Computed values

- GaAgCl₂Br₂ (space group C2/m, no. 12): HSE06@PBE calculated band gap 2.34 eV
- ordered In₀.₅Ga₀.₅Te, freestanding sheet: PBE (remark: doubtful) ionization potential 5.33 eV
- ZrWC2 (space group P4/mmm): PBE density of states at the Fermi level 0.371 states/eV per atom, mean Fermi velocity 7.323 10⁵ m/s
- InSe, freestanding sheet, in-plane εxx = εyy = +1%: HSE06@PBE electron affinity 3.40 eV